Computed values

Compound	Symmetry	System	Functional	Remark	Highest Γ-point phonon frequency [cm⁻¹]
BaP	No. 189	-	r2SCAN	without LO-TO splitting	430
Pb2IrBiO6	No. 148	-	SevenNet-l3i5 (machine-learned potential)	without LO-TO splitting	607
Li2Te	No. 129	-	PBEsol	without LO-TO splitting	407
BiAlF6	R-3	at 8 GPa	HSE06	without LO-TO splitting	614
LiAgIn2Te4	I-4	on the lattice of LiAgGa2Te4	PBEsol	without LO-TO splitting	405
Al3P2As	No. 119	at 2 GPa	r2SCAN	without LO-TO splitting	459
CdI2-type NiO2	-	+3% shear strain between [11-20] and [0001]	MACE-MPA-0+D3(BJ) (machine-learned potential)	doubtful: it relaxed to a cell whose proportions differ from the given one's by over 8%; without LO-TO splitting	607
C2H3CuClN	No. 11	-	rVV10	without LO-TO splitting	3030
ordered Cd0.75Hg0.25S0.5Se0.5	No. 160	+3% biaxial strain in the (10-10) plane, other dimensions held	HSE06	without LO-TO splitting	265
LaAgAs	No. 187	-	SevenNet-0 (machine-learned potential)	without LO-TO splitting	173
MgSn5	Cmmm	-	PET-OMat-S (machine-learned potential)	without LO-TO splitting	145
In5AlAs3Bi3	P3m1	on the lattice of In5AlAs3Sb3	r2SCAN	without LO-TO splitting	359
ordered TlGaSe1.5Te0.5	No. 160	+1.6% biaxial strain in the (0001) plane	r²SCAN+D3(BJ)	without LO-TO splitting	279
Ti6O	No. 162	+2% uniaxial strain along [11-20], other dimensions held	PBEsol	without LO-TO splitting	507
Sb3Se2	No. 166	on the lattice of Sb3Te2	r2SCAN	doubtful: a control may not isolate what it is meant to, or may not be quite as described; without LO-TO splitting	184
CdCo3O4	No. 115	-	PBEsol	not the ground state; without LO-TO splitting	486